Simulation summary

Mg$_{30}$CdZnO$_{32}$ (P4/mmm, tetragonal) / r²SCAN + SOC / valence spin splitting: 0.00 meV / valence spin splitting coefficient α: 0.00 eV Å / conduction spin splitting: 0.00 meV / conduction spin splitting coefficient α: 0.00 eV Å